Calculated properties

According to DFT (PBEsol), TaMo₃ (space group Immm, no. 71) has a frequency of the lowest Γ-point optical mode (negative values denote imaginary frequencies) of 165.7 cm-1. At the MACE-MPA-0 (machine-learned potential) level, La₂Au₃Ag (space group Pmm2, no. 25) shows a frequency of the lowest Γ-point optical mode (negative values denote imaginary frequencies) of 37.54 cm-1. At the MACE-MPA-0 (machine-learned potential) level, Mg₂Y (space group P6/mmm, no. 191) shows a frequency of the lowest Γ-point optical mode (negative values denote imaginary frequencies) of 86.55 cm-1. According to PET-OMat-S (machine-learned potential), Co₃Ag₂Al (space group C2/m, no. 12) has a frequency of the lowest Γ-point optical mode (negative values denote imaginary frequencies) of 85.69 cm-1.